* Tl₂SnF₆ (#225): r²SCAN mass density 6.51 g/cc, signed distance to the hull of all other phases (positive above) 32 meV per atom, cohesive energy of the solid 3.84 eV atom⁻¹
* kotoite-type magnesium orthoborate: r²SCAN mass density 3.10 g/cc, signed distance to the hull of all other phases (positive above) -11 meV per atom, cohesive energy of the solid 6.03 eV atom⁻¹; vs experiment: density 3.1 g/cm³ (kotoite)
* V₃IrB₄ (#119): r²SCAN mass density 8.79 g/cc, signed distance to the hull of all other phases (positive above) 33 meV per atom, cohesive energy of the solid 6.50 eV atom⁻¹, DOS at the Fermi level 0.49 per eV per atom
* AgFeSe₂ (#26): r²SCAN mass density 5.56 g/cc, cohesive energy of the solid 3.46 eV atom⁻¹
* ordered AgBr₀.₅Cl₀.₅ (#123): r²SCAN mass density 6.03 g/cc, signed distance to the hull of all other phases (positive above) 6 meV per atom, cohesive energy of the solid 2.63 eV atom⁻¹
* SnSiF6 (P1): r²SCAN mass density 3.99 g/cc, cohesive energy of the solid 4.67 eV atom⁻¹
* W₂ReOs₄SiB₂ (#127): r²SCAN mass density 18.14 g/cc, signed distance to the hull of all other phases (positive above) 17 meV per atom, cohesive energy of the solid 7.55 eV atom⁻¹, DOS at the Fermi level 0.30 per eV per atom
* RaGa2Ge2 (I4/mmm): r2SCAN+rVV10 mass density 6.96 g/cc, signed distance to the hull of all other phases (positive above) 89 meV per atom, cohesive energy of the solid 3.54 eV atom⁻¹, DOS at the Fermi level 0.33 per eV per atom